DFT results

According to r2SCAN meta-GGA, boron on the silicon site complexed with phosphorus on the silicon site in 3C-silicon carbide (3C polytype, charge 0, Cs symmetry, local vibrational mode: the 4th highest of 4, mainly a stretch of C-B, in a phonon gap) has a share of the mode's kinetic energy (on a C 1.77 Å from the defect's B) of 0.50, a share of the mode's kinetic energy (on the defect's B) of 0.15, a share of the mode's kinetic energy (on a C 1.75 Å from the defect's B, the higher in share of 2 such) of 0.07 and a share of the mode's kinetic energy (on a C 1.75 Å from the defect's B, the lower in share of 2 such) of 0.06.